Computed values

formula; space group; case; functional; remark; result
CaZnC2O6; R-3; -; GGA-PBEsol; -; "highest zone-centre vibration of the computed cell 1413 cm⁻¹; energy of mixing from CaCO3 and ZnCO3 in the R-3c structure 0.966 meV/atom"
Li₄Cl₃F; Pm-3m; -; GGA-PBEsol; -; highest zone-centre vibration of the computed cell 335.8 cm⁻¹
zinc telluride; -; -; GGA-PBEsol; -; highest zone-centre vibration of the computed cell 183.6 cm⁻¹
MgRhNi₂C; P4/mmm; -; PET-OMat-S (machine-learned potential); -; highest zone-centre vibration of the computed cell 727.3 cm⁻¹
Ga₂Al₂AsP₃; Fmm2; -; GFN1-xTB (tight binding); -; "highest zone-centre vibration of the computed cell 389.5 cm⁻¹; energy of mixing from GaAlP2 and GaAlAs2 in the P-4m2 structure -20.68 meV/atom"
NaLi3Cl4; Pm-3m; -; GGA-PBE; -; "highest zone-centre vibration of the computed cell 269.2 cm⁻¹; energy of mixing from NaCl and LiCl in the Fm-3m structure 33.24 meV/atom"
MgCdSi₂As₄; I-4; -; r²SCAN; -; "highest zone-centre vibration of the computed cell 389.6 cm⁻¹; energy of mixing from MgSiAs2 and CdSiAs2 in the I-42d structure -1.576 meV/atom"
Ga₃Se₂S; -; 2D form; GGA-PBE; -; highest zone-centre vibration of the computed cell 323.6 cm⁻¹
rock-salt TiN; Fm-3m; -; SevenNet-0 (machine-learned potential); -; highest zone-centre vibration of the computed cell 491.7 cm⁻¹
HfMoWTiO8; Pm; -; SevenNet-0 (machine-learned potential); doubtful: it relaxed to a cell whose proportions differ from the given one's by over 8%; "highest zone-centre vibration of the computed cell 725.2 cm⁻¹; energy of mixing from HfW2TiO8 and HfMo2TiO8 in the P2/m structure -22.81 meV/atom"
MgAl; Pmma; -; CHGNet 0.3.0 (machine-learned potential); -; "highest zone-centre vibration of the computed cell 196.4 cm⁻¹; energy of mixing from Mg and Al in the P63/mmc structure -27.73 meV/atom"
Sb₃AsP₄; P1; -; PBE+D3(BJ); -; "highest zone-centre vibration of the computed cell 319.3 cm⁻¹; energy of mixing from AsP and SbP in the Cmc21 structure 9.436 meV/atom"
InGaAl₂O₆; R3; -; GGA-PBEsol; -; "highest zone-centre vibration of the computed cell 689.8 cm⁻¹; energy of mixing from GaAlO3 and InAlO3 in the R3c structure 15.97 meV/atom"
CsSrICl₂; P4mm; -; PET-OMat-S+D3(BJ) (machine-learned potential); -; highest zone-centre vibration of the computed cell 227.7 cm⁻¹
ScIn₂AlN₄; Cmmm; -; PET-OMat-S (machine-learned potential); -; highest zone-centre vibration of the computed cell 608.1 cm⁻¹
Sn₂SeS; P4/mmm; -; revPBE; -; highest zone-centre vibration of the computed cell 89.10 cm⁻¹
NaBaIn₂GaP₄; P-42m; -; PET-MAD-S 1.6 (machine-learned potential); -; highest zone-centre vibration of the computed cell 401.9 cm⁻¹
Zn₂TeSe; P-4m2; -; GGA-PBEsol; -; highest zone-centre vibration of the computed cell 210.1 cm⁻¹
KLaHf2O6; Fm-3m; -; GGA-PBE; -; highest zone-centre vibration of the computed cell 852.0 cm⁻¹
SnGeSc₄Te₈; C222; -; PET-MAD-S 1.6 (machine-learned potential); -; highest zone-centre vibration of the computed cell 241.6 cm⁻¹
CuAu-ordered GaAlAs₂; P-4m2; -; SevenNet-0 (machine-learned potential); -; highest zone-centre vibration of the computed cell 314.1 cm⁻¹
Na₂AuAs; Cmcm; -; GGA-PBE; -; highest zone-centre vibration of the computed cell 222.6 cm⁻¹
Pb₂ZrRuO₆; I4/m; -; MACE-MPA-0 (machine-learned potential); -; highest zone-centre vibration of the computed cell 713.0 cm⁻¹
In3Sn; I4/mmm; -; revPBE; -; highest zone-centre vibration of the computed cell 95.48 cm⁻¹
PZT 50/50; I4mm; -; GGA-PBE; -; highest zone-centre vibration of the computed cell 774.0 cm⁻¹
barium diselenide; C2/c; -; GGA-PBE; -; highest zone-centre vibration of the computed cell 218.8 cm⁻¹
YSc₃Si₆N₈O₆; Cm; -; MACE-MPA-0 (machine-learned potential); -; highest zone-centre vibration of the computed cell 1056 cm⁻¹
Li₈Ag₄Bi₃Sb; P-43m; -; MACE-MPA-0 (machine-learned potential); -; highest zone-centre vibration of the computed cell 286.2 cm⁻¹
rocksalt germanium telluride; -; -; MACE-MPA-0 (machine-learned potential); -; highest zone-centre vibration of the computed cell 86.77 cm⁻¹
Bi2InSbS2Te4; Pm; -; r2SCAN+rVV10; -; highest zone-centre vibration of the computed cell 219.6 cm⁻¹
InGa₂AlSb₂As₂; Cm; -; GGA-PBE; -; "highest zone-centre vibration of the computed cell 338.2 cm⁻¹; energy of mixing from InGa2AlSb4 and InGa2AlAs4 in the Cm structure 19.17 meV/atom"
indium arsenide; -; -; GGA-PBE; -; highest zone-centre vibration of the computed cell 198.0 cm⁻¹